DFT results

When a vacancy of O in α-quartz SiO2 (P3221) (charge +1, spin 1/2, about C1 symmetry, nucleus: Si with 3 O at 1.62 Å, with the most spin) is calculated with DD-PBE0 on HSE06 geometries (remark: this charge is never the stable one), the net spin on the atom (in its Voronoi cell) is 0.736 electrons. When an O atom (bonded to 2 In and 2 Ga; 2.53 Å from the defect) at an O vacancy holding one H (charge -1; as H on metal; the missing O was bonded to 1 In, 1 Ga and 2 Zn; nearest metals Zn at 1.7 Å, Zn at 1.8 Å, Ga at 1.8 Å, In at 2.6 Å and Zn at 3.3 Å) in InGaZnO4 (amorphous, quench rate = 270 K/ps) is calculated with HSE06 on r2SCAN geometries (remark: such values missed their lab check; a learned potential made the glass; it may ionize in a larger cell; metals trap two of the electrons, and in HSE06 such forms are almost never as stable as charge +1), the quadrupole coupling C_Q of ¹⁷O is 2.38 MHz. We ran DFT-HSE06 on substitutional F on the O site in orthorhombic hafnium dioxide (HfO2) (Pca2_1, orthorhombic) (charge 0, spin 1/2, on the O site with 3 Hf at a mean 2.10 Å, about C1 symmetry, nucleus: O with 3 Hf at 2.03 to 2.17 Å, 2.17 Å from the atom with the most spin) (remark: this charge is never the stable one; the electron may be partly the host's own) and found that its principal ¹⁷O hyperfine value (smallest in size) is -8.14 MHz, its principal ¹⁷O hyperfine value (middle in size) is -8.42 MHz, its principal ¹⁷O hyperfine value (largest in size) is -24.6 MHz and its core-polarization part of the isotropic ¹⁷O hyperfine coupling is 3.78 MHz.